Computed values

LDA predicts that w-Al0.67Sc0.33N:B with B at 16.7% of cation sites ((0001) film at +1% biaxial strain, one quasi-random Al24Sc16B8N48 cell, single domain) (remark: the same calculation in r2SCAN+rVV10 missed its lab check) has an effective piezoelectric coefficient d33,f of a clamped film along the film normal of 18.56 pm/V.
LDA predicts that polar orthorhombic (Pca21) HfO2 ((101) film at +1% biaxial strain, single domain, axis 1 the long one and 3 along the polarization as counted from fluorite) (remark: not checked against measurements) has an effective piezoelectric coefficient d33,f of a clamped film along the film normal of -2.45 pm/V.